DFT results

[r2SCAN+rVV10] AsPO4 (Pnma): vibrational free energy (50 K) = 90 meV/atom, vibrational free energy (100 K) = 89 meV/atom, vibrational free energy (200 K) = 80 meV/atom, vibrational free energy (298 K) = 66 meV/atom, vibrational free energy (600 K) = -10 meV/atom, vibrational free energy (1000 K) = -162 meV/atom
[r2SCAN] beta-Ca2SiO4 (P21/c): vibrational free energy (50 K) = 75 meV/atom, vibrational free energy (100 K) = 74 meV/atom, vibrational free energy (200 K) = 66 meV/atom, vibrational free energy (298 K) = 51 meV/atom, vibrational free energy (600 K) = -30 meV/atom, vibrational free energy (1000 K) = -192 meV/atom
[r2SCAN] Al3InP4 (P-43m): vibrational free energy (50 K) = 52 meV/atom, vibrational free energy (100 K) = 50 meV/atom, vibrational free energy (200 K) = 39 meV/atom, vibrational free energy (298 K) = 19 meV/atom, vibrational free energy (600 K) = -80 meV/atom, vibrational free energy (1000 K) = -269 meV/atom
[r2SCAN+rVV10] NiPS3 (R-3): vibrational free energy (50 K) = 50 meV/atom, vibrational free energy (100 K) = 48 meV/atom, vibrational free energy (200 K) = 36 meV/atom, vibrational free energy (298 K) = 15 meV/atom, vibrational free energy (600 K) = -89 meV/atom, vibrational free energy (1000 K) = -284 meV/atom
[r2SCAN] Cr11K3S18 (C2/m): vibrational free energy (50 K) = 44 meV/atom, vibrational free energy (100 K) = 42 meV/atom, vibrational free energy (200 K) = 30 meV/atom, vibrational free energy (298 K) = 8 meV/atom, vibrational free energy (600 K) = -100 meV/atom, vibrational free energy (1000 K) = -302 meV/atom
[r2SCAN] Mn2RuSi (F-43m): vibrational free energy (50 K) = 40 meV/atom, vibrational free energy (100 K) = 37 meV/atom, vibrational free energy (200 K) = 24 meV/atom, vibrational free energy (298 K) = 0.0 meV/atom, vibrational free energy (600 K) = -114 meV/atom, vibrational free energy (1000 K) = -324 meV/atom
[r2SCAN] ilmenite-type VCuO3 (R-3): vibrational free energy (50 K) = 65 meV/atom, vibrational free energy (100 K) = 64 meV/atom, vibrational free energy (200 K) = 55 meV/atom, vibrational free energy (298 K) = 38 meV/atom, vibrational free energy (600 K) = -48 meV/atom, vibrational free energy (1000 K) = -219 meV/atom
[r2SCAN] Al2BiSbO8 (Cmmm): vibrational free energy (50 K) = 78 meV/atom, vibrational free energy (100 K) = 77 meV/atom, vibrational free energy (200 K) = 71 meV/atom, vibrational free energy (298 K) = 59 meV/atom, vibrational free energy (600 K) = -13 meV/atom, vibrational free energy (1000 K) = -161 meV/atom